First-principles data

HfZr2S2Te4 in #8
functional: r2SCAN+D3(BJ)
E_form: -1.30 eV atom⁻¹